Mg3B2N4 (P42/n); r²SCAN; density: 2.00 g/cm³; energy above competing phases: 109 meV/atom; cohesive energy: 5.09 eV/atom
NdYSc2O6 (P42/nmc); r²SCAN; density: 5.46 g/cm³
SrWBS5 (P-1); r²SCAN; density: 4.07 g/cm³; energy above competing phases: 48 meV/atom; cohesive energy: 4.93 eV/atom
Au2GeMoO6 (C2); r²SCAN; density: 7.58 g/cm³; energy above competing phases: 132 meV/atom; cohesive energy: 4.60 eV/atom; states at Fermi level: 0.10 per eV per atom
BaLaNbO5 (P4/nmm); r2SCAN+rVV10; density: 4.83 g/cm³; energy above competing phases: 44 meV/atom; cohesive energy: 6.82 eV/atom
Cr8B (Pmmn); r²SCAN; density: 6.65 g/cm³; energy above competing phases: 10 meV/atom; cohesive energy: 3.87 eV/atom; states at Fermi level: 0.23 per eV per atom
MnPd8 (C2/m); r²SCAN; density: 11.21 g/cm³; energy above competing phases: -3 meV/atom; cohesive energy: 4.18 eV/atom; states at Fermi level: 0.87 per eV per atom
Zn2OTe (P1); r2SCAN+rVV10; density: 5.72 g/cm³; energy above competing phases: 52 meV/atom; cohesive energy: 3.23 eV/atom